Computed values

r2SCAN predicts that BeAl2SiN4 (I-42m) (remark: without LO-TO splitting) has a top zone-centre optical mode of 821 cm⁻¹.

r2SCAN+rVV10 predicts that orthorhombic AsPS$_3$ (Ima2) (remark: without LO-TO splitting) has a top zone-centre optical mode of 675 cm⁻¹.

r2SCAN+rVV10 gives orthorhombic PbTe$_2$ (Pnnm) (remark: without LO-TO splitting) a top zone-centre optical mode of 184 cm⁻¹.

r2SCAN+U predicts that monoclinic ULi$_2$Br$_6$ (C2/m) (remark: without LO-TO splitting) has a top zone-centre optical mode of 260 cm⁻¹.